* HgTaS2 (#187): LDA density 9.38 g/cm^3, DOS(E_F) 0.49 per eV per atom
* caesium silver antimony iodide (#225): r2SCAN+rVV10 net magnetic moment μ 0.00 μ_B/atom
* TlGe2IBr4 (#140): r2SCAN+rVV10 formation energy from the elements -0.60 eV atom⁻¹
* K3BaMgSi (#129): r²SCAN hyperbolic window width ΔE 0.00 eV, CIELAB chroma 8, L* value 57, a* value 7, CIELAB yellow-blue coordinate b* -4, smallest principal plasma frequency ħω_p 1.46 eV
* RbBi2F7 (Pmmn): r2SCAN, of the electrons alone, at long wavelengths index of refraction (n) 1.628, birefringence magnitude 0.056
* TiPd3In2 (#164): r2SCAN, from the optical spectrum free-carrier plasma energy 2.71 eV
* GaTeCl (#198): r2SCAN+rVV10 net magnetic moment μ 0.00 μ_B/atom
* TiNb2 (Fmmm): r²SCAN net magnetic moment μ 0.00 μ_B/atom
* YInP2Se6 (#4): HSE calculated band gap E_g 1.56 eV
* ordered ScIn0.5Al0.5 (#225): a learned potential, at 300 K with vibrations, on a structure that the potential relaxed and DFT didn't MLIP atomic volume at 300 K with phonon contributions 20.82 Å3/atom
* Zr6ReSb2 (P-62m), wavelength: 633, thickness: 10: GGA-PBEsol CIELAB yellow-blue coordinate b* 2, CIELAB chroma 2, fraction of incident solar radiation absorbed by a flat surface 42 %, visible light transmission (VLT) at 10 nm film thickness 22 %, hyperbolic window width ΔE 0.00 eV, reflectance contrast between polarisations at 633 nm 2 points
* ScReC2 (#166): r²SCAN density 9.78 g/cm^3, formation energy ΔE_cp relative to the most competing phases 178 meV per atom, cohesive energy (E_coh) 6.97 eV atom⁻¹, DOS(E_F) 0.22 per eV per atom
* La2MnCrO6 (#12): r²SCAN highest magnetic moment on any atom 3.17 μ_B, magnetic polarization J 0.00 T, min(E_non-FM) − E_FM -42 meV per magnetic atom
* GdTi3H8 (Pm-3m): r²SCAN highest magnetic moment on any atom 6.82 μ_B, magnitude of the spin polarization at the Fermi level 48 %
* LiCrS2 (#164): r2SCAN+rVV10 density 3.30 g/cm^3, formation energy ΔE_cp relative to the most competing phases -81 meV per atom, cohesive energy (E_coh) 4.19 eV atom⁻¹; vs measured: density = 3.26 g/cm³ (ordered NiAs type, X-ray density, X-ray diffraction)
* NaCaNbS4 (#62): HSE calculated band gap E_g 3.17 eV
* CaZnAsI (P-3m1): r²SCAN (remark: or more) electron effective mass in the heaviest direction 50 m0
* CaRh2PtB2 (#65): r²SCAN density 9.60 g/cm^3, formation energy ΔE_cp relative to the most competing phases 50 meV per atom, cohesive energy (E_coh) 5.83 eV atom⁻¹, DOS(E_F) 0.43 per eV per atom
* ordered Mg0.5Hg0.5Br2 (#166): optB86b-vdW calculated minimum vertical gap between the valence and conduction bands 2.03 eV
* AcMgGeH (P-6m2): an optimally tuned hybrid with spin-orbit coupling calculated band gap E_g 0.92 eV
* La2RuN3 (Immm): GGA-PBEsol formation energy from the elements -1.03 eV atom⁻¹
* CuScSe2 (#156): GGA-PBEsol atomic volume 20.2 Å3/atom
* Sr2Hg2Te (#166): r2SCAN+rVV10 atomic volume 32.0 Å3/atom
* Sc3AsSe2Br2 (#71): HSE06+D3 formation energy from the elements -1.85 eV atom⁻¹